DFT results

* InAl4P4As (space group Imm2): DFT-PBEsol transverse speed of sound in a polycrystal 3.567 km/s, elastic Debye temperature 423.4 K
* Cu5AuAgIn5 (space group Cm): SevenNet-l3i5 (machine-learned potential) bulk modulus 72 GPa
* Mg3BeN2O (space group P4/mmm): PBE0 calculated smallest direct gap 3.269 eV
* IrSb (space group Fm-3m): RPA@r2SCAN formation energy 0.19 eV/atom
* LuPt2Al (space group Fm-3m): HSE12s (remark: without LO-TO splitting) highest zone-center phonon 206 cm-1
* Ag3NbSe2Te2 (space group Fmm2), at the lattice parameters of K3NbSe2Te2: r2SCAN+rVV10+SOC electron effective mass 0.93 m_e
* TlPtF3 (space group Pm-3m): BLYP lowest optical phonon at the zone centre (negative if imaginary) 28.63 cm⁻¹
* Cu3NbSeTe3 (space group R3m): vdW-DF3-opt2 electron effective mass 0.98 m_e